iron silver fluoride (FeAg₃F₇) (space group Cmmm)
functional: r²SCAN
net magnetization: 0.36 μB/atom

strontium zinc fluoride (Sr₂ZnF₆) (space group I4/mmm)
functional: GGA-PBEsol
optical transition energy (median): 12.60 eV
m_h* (harmonic average over directions): 1.180 mₑ

C₂CdN₂Se₂ (space group P2₁/c)
functional: r2SCAN+D3(BJ)-ATM
formation energy from the elements: 0.19 eV per atom

intermetallic VPd₆In (space group P4/mmm), 2.5 GPa
functional: r2SCAN+D3(BJ)
near-Fermi-level density of states (DOS, window half-width ≈ 0.2 eV): 0.594 states/eV per atom
spin polarization P close to the Fermi level: 39.84 %
max. atomic spin moment m_s: 1.420 μ_B

CSe₂ (carbon diselenide) (space group P4₂/mnm), starting from the P41212 structure
functional: rVV10
cell volume per atom: 29.4 Å³/atom

Hf₂Ti₃CN₄ (space group I4mm), (110) in-plane biaxial strain of -1%
functional: CHGNet 0.3.0 (machine-learned potential)
cell volume per atom: 10.6 Å³/atom

PbHfSiO₅ (space group C2/c), (100) in-plane biaxial strain of -0.75%
functional: SCAN+rVV10
calculated bandgap: 3.73 eV

ordered SnZnTe₀.₇₅Se₁.₂₅ (space group Cm)
functional: MACE-MPA-0 (machine-learned potential)
remark: doubtful: it includes the strain energy of another functional's geometry
formation energy from the elements: -0.41 eV per atom

ordered Sb₂S₀.₅Se₁.₅Te (space group R3m), (0001) in-plane biaxial strain of -3%
functional: r2SCAN+rVV10
electron band mass: 0.26 mₑ

intermetallic Co₂Pt₂Ni₃Al₇ (space group P4/mmm), (001) in-plane biaxial strain of +2%
functional: GGA-PBEsol
remark: doubtful
energy relative to the unstrained structure: 1.244 meV per atom

BaSiF₆ (barium fluorosilicate) (space group R3̄), cell parameters taken from SrSiF₆
functional: optPBE-vdW
remark: doubtful
m_h* (harmonic average over directions): 3.229 mₑ

intermetallic RuNi₃Cu₄ (space group Cmm2), +2.25% shear deformation between [010] and [100]
functional: GGA-PBEsol
net magnetization: 0.13 μB/atom

zirconium chromium nitride (Zr₂CrN) (space group P6₃/mmc)
functional: optPBE-vdW
remark: not the ground state
near-Fermi-level density of states (DOS, window half-width ≈ 0.2 eV): 0.705 states/eV per atom
spin polarization P close to the Fermi level: 20.30 %
max. atomic spin moment m_s: 2.590 μ_B

CaPdSn2 (space group Cmcm), on the lattice of BaPdSn2
functional: rev-vdW-DF2
calculated bandgap: 0.00 eV

lutetium molybdenum oxide (Lu₃MoO) (space group R3̄c)
functional: GGA-PBEsol
cell volume per atom: 18.6 Å³/atom

BaCuSeF (space group P4/nmm), on the lattice of SrCuSeF
functional: HSE
electron band mass: 0.42 mₑ

Ga₂AlN₂Sb (space group P6₃mc)
functional: HSEsol
calculated bandgap: 0.00 eV

zirconium aluminum indium nitride (Zr₁₂Al₅InN₆) (space group P6̄2m)
functional: r²SCAN
formation energy from the elements: -1.23 eV per atom

sodium barium cadmium antimonide (NaBaCdSb) (space group F4̄3m)
functional: PET-OMat-S+D3(BJ) (machine-learned potential)
formation energy from the elements: -0.53 eV per atom

iron manganese selenide (FeMnSe₃) (space group Cmc2₁)
functional: HSE
calculated bandgap: 0.00 eV

CaAs₂O₄ (space group I4/mmm)
functional: r²SCAN
m_h* (harmonic average over directions): 0.540 mₑ

ordered Cd₀.₈Hg₀.₂Te₀.₄Se₀.₆ (space group Cm), (100) in-plane biaxial strain of -1.5%
functional: r²SCAN
remark: doubtful: the gap is so narrow that the bands may be crossed or inverted
calculated direct band gap: 0.130 eV

ZrPd2NiSi4 (space group Pm)
functional: MACE-MPA-0 (machine-learned potential)
formation energy from the elements: -0.51 eV per atom

lithium zinc oxide (Li₁₀Zn₄O₉) (space group P4₂/nmc), (001) in-plane biaxial strain of +0.5%
functional: r²SCAN
m_h* (harmonic average over directions): 1.938 mₑ
energy relative to the unstrained structure: 0.288 meV per atom
average in-plane stress (σ_xx + σ_yy)/2 (tensile > 0): 0.979 GPa

cubic cesium zirconium iodide
functional: HSE
calculated direct band gap: 2.658 eV

intermetallic ErZrBi (space group P4/nmm)
functional: MS-B86bl
spin polarization P close to the Fermi level: -66.48 %
max. atomic spin moment m_s: 2.493 μ_B

intermetallic TiTa₄ (space group Fmmm)
functional: EAM (force field)
cell volume per atom: 18.0 Å³/atom

Rn (space group Im3̄m)
functional: HSE06+D3
calculated bandgap: 6.06 eV

intermetallic Mg₄Sn₃ (space group Immm), +5.4% shear deformation between [100] and [010]
functional: optB88-vdW
near-Fermi-level density of states (DOS, window half-width ≈ 0.2 eV): 0.411 states/eV per atom
energy relative to the unstrained structure: 2.367 meV per atom
shearing stress: 0.592 GPa

intermetallic MnAlSn (space group P4/nmm), up-up-down-down spin configuration
functional: r²SCAN
near-Fermi-level density of states (DOS, window half-width ≈ 0.4 eV): 0.472 states/eV per atom
max. atomic spin moment m_s: 3.343 μ_B

ordered Rb₂Te₀.₅S₀.₅Se₂ (space group Cm), (100) in-plane biaxial strain of +1.6%
functional: r²SCAN
cell volume per atom: 35.8 Å³/atom

lanthanum copper silver silicide (LaCuAg₃Si₂) (space group Amm2), (001) in-plane biaxial strain of -3%
functional: GGA-PBEsol
near-Fermi-level density of states (DOS, window half-width ≈ 0.2 eV): 0.309 states/eV per atom
average in-plane stress (σ_xx + σ_yy)/2 (tensile > 0): -4.051 GPa